{"formula": "Mn2FeSi", "sg": "P4/mmm", "xc": "MACE-MPA-0 (machine-learned potential)", "remark": "without LO-TO splitting", "maximum zone-center phonon frequency (no LO-TO splitting) [cm⁻¹]": 279}